At the r2SCAN+U shifted to the HSE06 gap level, Fe3 O12 P3 Sr1 in Imma, No. 74 shows an index of refraction along a at a wavelength of 589 nm of 1.99, a b-axis refractive index at 589 nm of 1.82 and a refractive index at 589 nm for light polarized along c of 1.89.
According to r2SCAN shifted to the HSE06 gap, B1 Br1 Mg2 N2 in C2/c, No. 15 has a n at 589 nm along the indicatrix axis 3° from the crystallographic c axis of 1.80, a b-axis refractive index at 589 nm of 1.86 and a n (λ = 589 nm, E nearly ⊥ bc) of 2.03.
According to r2SCAN shifted to the HSE06 gap, K1 O8 Ru1 S2 in C2/m, No. 12 has a refractive index at 589 nm for light polarized at 18° to a of 1.71, a n at 589 nm along the indicatrix axis 13° from the crystallographic c axis of 1.77 and a b-axis refractive index at 589 nm of 1.88.
According to r2SCAN+U shifted to the HSE06 gap, LaFePoO6 in P-31c has a refractive index at 589 nm (E ⊥ c) of 2.20 and a refractive index at 589 nm for light polarized along c of 2.09.
According to r2SCAN shifted to the HSE06 gap, Na5 O5 Pu1 in C2/m, No. 12 has a b-axis refractive index at 589 nm of 1.76, an index of refraction along a at a wavelength of 589 nm of 1.82 and a refractive index along c* at a wavelength of 589 nm of 1.84.
At the r2SCAN+rVV10 shifted to the HSE06 gap level, Rb2MgCdBi2 in P-4m2 shows a refractive index at 589 nm (E ⊥ c) of 4.09 and a refractive index at 589 nm for light polarized along c of 3.67.
According to r2SCAN+rVV10 shifted to the HSE06 gap, C18H13FO2 in P21 has a n (λ = 589 nm, E nearly ⊥ bc) of 1.71, a b-axis refractive index at 589 nm of 1.88 and a n at 589 nm along the indicatrix axis 8° from the crystallographic c axis of 2.16.
According to r2SCAN+rVV10 shifted to the HSE06 gap, Bi4 Mg10 Pt1 in I4/m, No. 87 has a refractive index at 589 nm (E ⊥ c) of 4.05 and a refractive index at 589 nm for light polarized along c of 4.24.